First-principles data

| Compound | Space group | Case | Functional | Remark | Result |
|---|---|---|---|---|---|
| Y2PtSn2 | C2/m | - | DFT (r2SCAN) | - | ρ × λ (worst axis) 37.4 ×10⁻¹⁶ Ω m²; spin polarization of the current 10 % |
| C10H8N4O2 | P2_1/c, #14 | - | r2SCAN + SOC | - | spin splitting ΔE_VB 0.00 meV; valence-band spin-splitting coefficient α 0.00 eV Å; SOC-induced conduction-band spin splitting 0.00 meV; CB spin-splitting coefficient α 0.00 eV Å |
| GaGeY | P3m1, #156 | - | DFT (r2SCAN) | - | ε_2 at 3 eV excluding the intraband (Drude) term 19; ε_2 at 5 eV excluding the intraband (Drude) term 9.7 |
| Cm3SbO7 | Cmcm, #63 | - | DFT (r2SCAN) | - | E_f -3.00 eV/atom |
| AuLi3O2 | P4_2/mnm, #136 | - | DFT (r2SCAN) | - | closest Li–O contact distance 1.84 Å; closest Au–O contact distance 2.02 Å |
| Al3Cu2PdSc2Zr | Amm2, #38 | - | DFT (r2SCAN) | - | free-carrier plasma energy without interband screening 3.49 eV; lowest principal unscreened plasma frequency 3.16 eV; lowest plasmon energy 14.90 eV; localized surface plasmon resonance quality factor −ε_1/ε_2 at 633 nm 0.03; solar-weighted absorptance of an optically thick sample 43 %; visible light transmittance of a 10 nm film 27 % |
| LaNiTeO6 | C2 | - | r2SCAN+U | - | electric field gradient V_zz at La -13.5 ×10²¹ V/m²; asymmetry parameter of the electric field gradient at La 0.21; magnitude of C_Q(La) 67.0 MHz; highest NQR transition frequency for La 14.3 MHz; electric field gradient V_zz at Ni -6.49 ×10²¹ V/m²; asymmetry parameter of the electric field gradient at Ni 0.09 |
| Ir5Ti6V | Cmmm, #65 | - | DFT (r2SCAN) | - | D(E_F) with spin-orbit interaction 0.46 per eV per atom; SOC-corrected cohesive energy 6.23 eV/atom |
| Mo3W | Cmcm, #63 | - | DFT (r2SCAN) | - | free-carrier plasma energy without interband screening 7.73 eV; lowest principal unscreened plasma frequency 7.63 eV; lowest plasmon energy 10.95 eV; solar-weighted absorptance of an optically thick sample 35 %; visible light transmittance of a 10 nm film 15 %; hyperbolic bandwidth 0.00 eV |
| Ba2YTe3 | C2/m | - | r2SCAN+rVV10 | metallic, and in good metals electrons carry most of the heat | K/μ 1.78; v_l 3.65 km s⁻¹; transverse acoustic velocity 2.07 km s⁻¹; mean sound velocity v_m 2.30 km s⁻¹; Debye temperature 205 K; lower limit of lattice thermal conductivity 0.39 W/(m·K) |
| PdIrTeO6 | P-31c | 193Ir Mössbauer spectrum | DFT (r2SCAN) | - | Ir isomer shift relative to Ir metal -0.98 mm/s |
| As2CuZr | I4/mmm, #139 | - | DFT (r2SCAN) | - | mean atomic volume 17.0 Å^3/atom |
| K2NaSe4U | P2/m, #10 | - | r2SCAN+rVV10 | - | magnetic moment per atom 0.00 μ_B/atom |
| La2Co3RuAs4 | P-4m2 | - | DFT (r2SCAN) | - | plasma frequency ω_p 2.87 eV; rms Fermi velocity ⟨v_F²⟩^(1/2) 3.17 ×10⁵ m/s; product of electrical resistivity ρ and carrier mean free path λ 20.5 ×10⁻¹⁶ Ω m²; smallest principal plasma frequency 1.65 eV; largest principal plasma frequency 3.32 eV; electrical resistivity times electron mean free path (ρ·λ) for transport along the best axis 15.6 ×10⁻¹⁶ Ω m² |
| CaCoIn6 | P4/mmm, #123 | - | DFT (r2SCAN) | - | mean atomic volume 24.2 Å^3/atom |
| NdMn12 | I-4m2 | - | DFT (r2SCAN) | - | distance between nearest manganese atoms 2.53 Å; closest Nd–Mn contact distance 3.19 Å |
| BiFe6O26P6 | Pm, #6 | - | r2SCAN+U | - | Bi 6s electron count per atom (filled states) 1.9; DOS-weighted average of E − E_F over occupied Bi 6s states -8.64 eV; Bi 6p electron count per atom (filled states) 1.2; DOS-weighted average of E − E_F over occupied Bi 6p states -4.67 eV; Fe 3d electron count per atom (filled states) 5.6; DOS-weighted average of E − E_F over occupied Fe 3d states -5.69 eV |
| Ag2GaMgSr | Imm2, #44 | - | DFT (r2SCAN) | - | magnitude of C_Q(Mg) 3.08 MHz; highest NQR transition frequency for Mg 0.912 MHz; electric field gradient V_zz at Ga 3.58 ×10²¹ V/m²; asymmetry parameter of the electric field gradient at Ga 0.46; magnitude of C_Q(Ga) 14.8 MHz; highest NQR transition frequency for Ga 7.67 MHz |
| MgSrZn10 | Pmmm, #47 | - | DFT (r2SCAN) | - | calculated band-gap energy 0.00 eV |
| C12H12CoN4O4 | C2/c | - | r2SCAN+rVV10 | - | C44 3.3 GPa; C55 6.2 GPa; C66 3.2 GPa; C15 2.7 GPa; C25 1.6 GPa; C35 1.0 GPa |
| AlCu5Zr2 | Pbam, #55 | - | DFT (r2SCAN) | - | hyperbolic bandwidth 0.00 eV; average imaginary part of the interband relative permittivity (800–2500 nm) 35 |
| Li2BaCoO4 | I-42m | - | r2SCAN+U shifted to the HSE06 gap | - | direct absorption onset at α = 1 μm⁻¹ 2.96 eV; calculated E_onset − E_g 0.21 eV; direct absorption onset at α = 10 μm⁻¹ 3.22 eV; direct optical absorption coefficient α at λ = 589 nm 0.00 per μm; ideal solar cell efficiency η (thickness L = 0.5 μm, direct absorption) 4.6 % |
| Al4O9Sr3 | P-1, #2 | - | r2SCAN shifted to the HSE06 gap | - | index of refraction at 589 nm for light polarized 30° from the c-axis 1.66; index of refraction at 43° to the b-axis for a wavelength of 589 nm 1.67; refractive index for 589 nm light polarised at an angle of 40° to the a-axis 1.67 |
| Ca2AuTe | Cmcm | - | r2SCAN+rVV10 | - | mean atomic volume 28.7 Å^3/atom |